Formula, Case, Theory, Remark, Result
amorphous SiO_x (x = 1.75) in a supercell of composition Si40O70, "reaction Si-O + HBr → Si-Br + H-O of one molecule with one Si-O bond, at one 1.64 Å bond picked for a low product, with the attacked Si bonded to 4 O, and the leaving O to 2 Si at an angle of 128° to the bond", PBE0-D3(BJ) on r2SCAN+rVV10 geometries, the glass is a bond-switching model; a higher saddle may lie on the way, calculated Γ-point band gap of the cell at the transition state 6.66 eV
"amorphous SiOCN (hydrogen content 11 at.%, cell composition Si40O40N18C10H14)", "reaction Si-C + HBr → Si-Br + H-C of one molecule with one Si-C bond, at one 2.03 Å bond picked for a low transition state, with the attacked Si bonded to 1 O, 1 N and 2 C, and the leaving C to 4 Si at angles of 99°, 115° and 116° to the bond", PBE0-D3(BJ) on r2SCAN+rVV10 geometries, the glass is a bond-switching model, calculated HOMO–LUMO gap at Γ of the initial molecule-free cell 6.04 eV; calculated Γ-point band gap of the supercell in the pre-reaction complex 6.04 eV; calculated zone-center band gap of the reacted supercell 5.46 eV
a-GeSe2, "reaction Se-Se + CH3OH → Se-OCH3 + H-Se of one molecule with one Se-Se bond, at one 2.35 Å bond picked as typical, with the attacked Se bonded to 1 Se and 1 Ge, and the leaving Se to 1 Se and 1 Ge at an angle of 97° to the bond", PBE0-D3(BJ) on r2SCAN+rVV10 geometries, a learned potential made the glass, calculated HOMO–LUMO gap at Γ of the initial molecule-free cell 2.03 eV; calculated Γ-point band gap of the supercell in the pre-reaction complex 2.04 eV; calculated Γ-point band gap of the cell at the transition state 2.07 eV; calculated zone-center band gap of the reacted supercell 2.03 eV
amorphous Al3O3N, "reaction Al-N + NH3 → Al-NH2 + H-N of one molecule with one Al-N bond, at one 1.88 Å bond picked for a low transition state and for a low product, with the attacked Al bonded to 4 O and 1 N, and the leaving N to 4 Al at angles of 89°, 109° and 110° to the bond", PBE0-D3(BJ) on r2SCAN+rVV10 geometries, a learned potential made the glass, calculated HOMO–LUMO gap at Γ of the initial molecule-free cell 5.47 eV; calculated Γ-point band gap of the supercell in the pre-reaction complex 5.55 eV
ordinary-density a-SiO2 constructed with a bond-switching algorithm, "reaction Si-O + HBr → Si-Br + H-O of one molecule with one Si-O bond, at one 1.64 Å bond picked for a low transition state, with the attacked Si bonded to 4 O, and the leaving O to 2 Si at an angle of 113° to the bond", PBE0-D3(BJ) on r2SCAN+rVV10 geometries, the glass is a bond-switching model; the highest of 2 saddles, calculated Γ-point band gap of the cell at the transition state 6.90 eV
amorphous InGaZnO4, "reaction In-O + NH3 → In-NH2 + H-O of one molecule with one In-O bond, at one 2.09 Å bond picked for a low transition state, with the attacked In bonded to 5 O, and the leaving O to 1 Zn and 2 In at angles of 93° and 132° to the bond", PBE0-D3(BJ) on r2SCAN+rVV10 geometries, a learned potential made the glass, calculated HOMO–LUMO gap at Γ of the initial molecule-free cell 3.42 eV; calculated Γ-point band gap of the supercell in the pre-reaction complex 3.26 eV; calculated zone-center band gap of the reacted supercell 3.16 eV
amorphous SrTiO3, "reaction Sr-O + HCl → Sr-Cl + H-O of one molecule with one Sr-O bond, at one 2.59 Å bond picked as typical, with the attacked Sr bonded to 7 O, and the leaving O to 1 Ti and 3 Sr at angles of 89°, 97° and 110° to the bond", PBE0-D3(BJ) on r2SCAN+rVV10 geometries, a learned potential made the glass, calculated HOMO–LUMO gap at Γ of the initial molecule-free cell 5.50 eV
"B/P co-doped amorphous silica (3 B and 2 P per 14 Si, Si28B6P4O75 supercell)", "reaction P-O + HCl → P-Cl + H-O of one molecule with one P-O bond, at one 1.56 Å bond picked for a low transition state, with the attacked P bonded to 4 O, and the leaving O to 1 P and 1 Si at an angle of 134° to the bond", PBE0-D3(BJ) on r2SCAN+rVV10 geometries, the glass is a bond-switching model; the highest of 2 saddles, calculated Γ-point band gap of the cell at the transition state 7.50 eV
amorphous Si4O5N2, "reaction Si-O + HBr → Si-Br + H-O of one molecule with one Si-O bond, at one 1.62 Å bond picked for a low transition state, with the attacked Si bonded to 2 O and 2 N, and the leaving O to 2 Si at an angle of 132° to the bond", PBE0-D3(BJ) on r2SCAN+rVV10 geometries, a learned potential made the glass; the attacked bond doesn't fully break, calculated Γ-point band gap of the cell at the transition state 6.00 eV; calculated zone-center band gap of the reacted supercell 5.95 eV
F-doped silicon oxide (SiOF) with 7 at.% F (amorphous Si36F8O68 model), "reaction Si-F + H2S → Si-SH + HF of one molecule with one Si-F bond, at one 1.58 Å bond picked as typical, with the attacked Si bonded to F at 1.58, O at 1.61, O at 1.61 and O at 1.61 Å, and the leaving F to 1 Si", PBE0-D3(BJ) on r2SCAN+rVV10 geometries, the glass is a bond-switching model, calculated HOMO–LUMO gap at Γ of the initial molecule-free cell 8.41 eV; calculated Γ-point band gap of the supercell in the pre-reaction complex 6.23 eV; calculated Γ-point band gap of the cell at the transition state 8.07 eV; calculated zone-center band gap of the reacted supercell 6.62 eV
organosilicate glass (SiCOH) with 25% of the bridging O atoms replaced by CH2 (Si32C16O48H32 supercell), "reaction Si-O + H2S → Si-SH + H-O of one molecule with one Si-O bond, at one 1.64 Å bond picked for a low transition state, with the attacked Si bonded to 3 O and 1 C, and the leaving O to 2 Si at an angle of 135° to the bond", PBE0-D3(BJ) on r2SCAN+rVV10 geometries, the glass is a bond-switching model, calculated HOMO–LUMO gap at Γ of the initial molecule-free cell 7.01 eV; calculated Γ-point band gap of the supercell in the pre-reaction complex 6.64 eV; calculated Γ-point band gap of the cell at the transition state 6.34 eV; calculated zone-center band gap of the reacted supercell 7.03 eV
a-HfSiO4, "reaction Si-O + H2S → Si-SH + H-O of one molecule with one Si-O bond, at one 1.6 Å bond picked for a low transition state, with the attacked Si bonded to 4 O, and the leaving O to 2 Si at an angle of 130° to the bond", PBE0-D3(BJ) on r2SCAN+rVV10 geometries, a learned potential made the glass, calculated HOMO–LUMO gap at Γ of the initial molecule-free cell 6.72 eV
a-LaAlO3, "reaction Al-O + H2S → Al-SH + H-O of one molecule with one Al-O bond, at one 1.8 Å bond picked for a low transition state and for a low product, with the attacked Al bonded to 4 O, and the leaving O to 1 Al and 2 La at angles of 105° and 107° to the bond", PBE0-D3(BJ) on r2SCAN+rVV10 geometries, a learned potential made the glass; the molecule falls apart with no barrier; the attacked bond doesn't fully break, calculated zone-center band gap of the reacted supercell 5.77 eV
a-GeSe, "reaction Ge-Ge + H2S → Ge-SH + H-Ge of one molecule with one Ge-Ge bond, at one 2.6 Å bond picked as typical, with the attacked Ge bonded to 3 Se and 1 Ge, and the leaving Ge to 2 Se and 1 Ge at angles of 94° and 103° to the bond", PBE0-D3(BJ) on r2SCAN+rVV10 geometries, a learned potential made the glass; the attacked bond doesn't fully break, calculated Γ-point band gap of the cell at the transition state 1.97 eV; calculated zone-center band gap of the reacted supercell 1.86 eV
amorphous SiO2 with one OH group per six Si atoms (Si36O75H6 model), "reaction Si-OH + CH3OH → Si-OCH3 + H2O of one molecule with one Si-OH bond, at one 1.62 Å bond picked for a low product, with the attacked Si bonded to 4 O, and the leaving O to 1 H and 1 Si at an angle of 115° to the bond", PBE0-D3(BJ) on r2SCAN+rVV10 geometries, the glass is a bond-switching model, calculated HOMO–LUMO gap at Γ of the initial molecule-free cell 8.32 eV; calculated Γ-point band gap of the supercell in the pre-reaction complex 7.54 eV; calculated Γ-point band gap of the cell at the transition state 7.09 eV; calculated zone-center band gap of the reacted supercell 7.68 eV
a-Zn2SiO4, "reaction Zn-O + HCl → Zn-Cl + H-O of one molecule with one Zn-O bond, at one 2.04 Å bond picked for a low transition state, with the attacked Zn bonded to 5 O, and the leaving O to 1 Si and 2 Zn at angles of 104° and 125° to the bond", r2SCAN+rVV10, a learned potential made the glass, calculated HOMO–LUMO gap at Γ of the initial molecule-free cell 2.74 eV
a-La2Si2O7, "reaction Si-O + HBr → Si-Br + H-O of one molecule with one Si-O bond, at one 1.61 Å bond picked for a low transition state, with the attacked Si bonded to 4 O, and the leaving O to 1 Si and 2 La at angles of 97° and 113° to the bond", PBE0-D3(BJ) on r2SCAN+rVV10 geometries, a learned potential made the glass; the molecule splits at another bond first; the attacked bond doesn't fully break, calculated zone-center band gap of the reacted supercell 6.34 eV
a-Y2O3, "reaction Y-O + H2 → Y-H + H-O of one molecule with one Y-O bond, at one 2.29 Å bond picked as typical, with the attacked Y bonded to 6 O, and the leaving O to 4 Y at angles of 99°, 114° and 120° to the bond", PBE0-D3(BJ) on r2SCAN+rVV10 geometries, a learned potential made the glass, calculated HOMO–LUMO gap at Γ of the initial molecule-free cell 5.98 eV
amorphous As2Se3, "reaction As-Se + H2 → As-H + H-Se of one molecule with one As-Se bond, at one 2.46 Å bond picked as typical, with the attacked As bonded to 3 Se, and the leaving Se to 1 Se and 1 As at an angle of 108° to the bond", r2SCAN+rVV10, a learned potential made the glass, calculated HOMO–LUMO gap at Γ of the initial molecule-free cell 1.53 eV; calculated Γ-point band gap of the supercell in the pre-reaction complex 1.51 eV; calculated Γ-point band gap of the cell at the transition state 1.22 eV; calculated zone-center band gap of the reacted supercell 1.51 eV
amorphous Hf2Si2O5N2, "reaction Si-O + HBr → Si-Br + H-O of one molecule with one Si-O bond, at one 1.68 Å bond picked as typical, with the attacked Si bonded to 2 O and 2 N, and the leaving O to 1 Si and 2 Hf at angles of 92° and 127° to the bond", PBE0-D3(BJ) on r2SCAN+rVV10 geometries, a learned potential made the glass; the molecule falls apart with no barrier; the attacked bond doesn't fully break, calculated zone-center band gap of the reacted supercell 4.79 eV
"hydrogenated amorphous silicon, with 10% H (modelled as H12Si108)", "reaction Si-H + HBr → Si-Br + H2 of one molecule with one Si-H bond, at one 1.49 Å bond picked for a low transition state, with the attacked Si bonded to H at 1.49, Si at 2.37, Si at 2.42 and Si at 2.48 Å, and the leaving H to 1 Si", PBE0-D3(BJ) on r2SCAN+rVV10 geometries, a learned potential made the glass, calculated HOMO–LUMO gap at Γ of the initial molecule-free cell 2.23 eV; calculated Γ-point band gap of the supercell in the pre-reaction complex 2.25 eV; calculated zone-center band gap of the reacted supercell 2.22 eV
a-MgSiO3, "reaction Si-O + HCl → Si-Cl + H-O of one molecule with one Si-O bond, at one 1.62 Å bond picked for a low product, with the attacked Si bonded to 4 O, and the leaving O to 1 Si and 2 Mg at angles of 93° and 145° to the bond", PBE0-D3(BJ) on r2SCAN+rVV10 geometries, a learned potential made the glass, calculated HOMO–LUMO gap at Γ of the initial molecule-free cell 6.20 eV
a-La2Hf2O7, "reaction Hf-O + HF → Hf-F + H-O of one molecule with one Hf-O bond, at one 2.27 Å bond picked for a low transition state, with the attacked Hf bonded to 6 O, and the leaving O to 2 Hf and 2 La at angles of 90°, 97° and 171° to the bond", PBE0-D3(BJ) on r2SCAN+rVV10 geometries, a learned potential made the glass, calculated HOMO–LUMO gap at Γ of the initial molecule-free cell 6.05 eV
a-ZnSnO3, "reaction Zn-O + HF → Zn-F + H-O of one molecule with one Zn-O bond, at one 1.93 Å bond picked as typical, with the attacked Zn bonded to 4 O, and the leaving O to 3 Zn and 1 Sn at angles of 110°, 119° and 126° to the bond", r2SCAN+rVV10, a learned potential made the glass; the molecule falls apart with no barrier; the attacked bond doesn't fully break, calculated zone-center band gap of the reacted supercell 1.20 eV
a-CaMgSi2O6, "reaction Ca-O + NH3 → Ca-NH2 + H-O of one molecule with one Ca-O bond, at one 2.36 Å bond picked as typical, with the attacked Ca bonded to 6 O, and the leaving O to 1 Si, 1 Mg and 1 Ca at angles of 104° and 129° to the bond", r2SCAN+rVV10, a learned potential made the glass, calculated HOMO–LUMO gap at Γ of the initial molecule-free cell 4.42 eV; calculated Γ-point band gap of the supercell in the pre-reaction complex 4.47 eV
a-Al2SiO5, "reaction Si-O + H2 → Si-H + H-O of one molecule with one Si-O bond, at one 1.57 Å bond picked for a low transition state, with the attacked Si bonded to 4 O, and the leaving O to 1 Si and 1 Al at an angle of 147° to the bond", PBE0-D3(BJ) on r2SCAN+rVV10 geometries, a learned potential made the glass, calculated HOMO–LUMO gap at Γ of the initial molecule-free cell 6.51 eV; calculated Γ-point band gap of the supercell in the pre-reaction complex 6.61 eV
a-Sc2O3, "reaction Sc-O + HF → Sc-F + H-O of one molecule with one Sc-O bond, at one 2.04 Å bond picked as typical, with the attacked Sc bonded to 5 O, and the leaving O to 4 Sc at angles of 88°, 89° and 134° to the bond", PBE0-D3(BJ) on r2SCAN+rVV10 geometries, a learned potential made the glass, calculated HOMO–LUMO gap at Γ of the initial molecule-free cell 6.29 eV
amorphous GeO2, "reaction Ge-O + NH3 → Ge-NH2 + H-O of one molecule with one Ge-O bond, at one 1.76 Å bond picked as typical, with the attacked Ge bonded to O at 1.74, O at 1.75, O at 1.76 and O at 1.77 Å, and the leaving O to 2 Ge at an angle of 126° to the bond", PBE0-D3(BJ) on r2SCAN+rVV10 geometries, a learned potential made the glass; the attacked bond doesn't fully break, calculated zone-center band gap of the reacted supercell 5.65 eV
a-Nb2O5, "reaction Nb-O + H2S → Nb-SH + H-O of one molecule with one Nb-O bond, at one 3.39 Å bond picked for a low transition state, with the attacked Nb bonded to 5 O, and the leaving O to 2 Nb at angles of 113° and 134° to the bond", PBE0-D3(BJ) on r2SCAN+rVV10 geometries, a learned potential made the glass; the attacked bond doesn't fully break; a higher saddle may lie on the way, calculated Γ-point band gap of the cell at the transition state 4.29 eV
amorphous ZrSiO4, "reaction Zr-O + NH3 → Zr-NH2 + H-O of one molecule with one Zr-O bond, at one 2.19 Å bond picked as typical, with the attacked Zr bonded to 7 O, and the leaving O to 1 Si and 2 Zr at angles of 102° and 105° to the bond", r2SCAN+rVV10, a learned potential made the glass, calculated HOMO–LUMO gap at Γ of the initial molecule-free cell 4.21 eV; calculated Γ-point band gap of the supercell in the pre-reaction complex 4.14 eV; calculated zone-center band gap of the reacted supercell 4.02 eV